First-principles data

thermal ALD of Ru on Ru(0001) from Ru(CH2CHCH2)2(cod), then O2, then NH3, doses: 10 Pa for 2 s then 100 Pa for 10 s then 100 Pa for 10 s, with 5 s purges, cod: 1,5-cyclooctadiene / a mean-field microkinetic model on RPBE//rev-vdW-DF2 (worse than guessing on published processes) (remark: this model missed its lab check; the model has no sink for the precursor's carbon, so any that stays limits growth; no growth of Ru, with solid RuO2 favoured; that may be false, as this functional puts deposition too far uphill) / net Ru gain per ALD cycle at a substrate temperature of 100 °C: 0.00 atoms/nm² / net Ru gain per ALD cycle at a substrate temperature of 200 °C: 0.00 atoms/nm² / net Ru gain per ALD cycle at a substrate temperature of 300 °C: -0.0095 atoms/nm²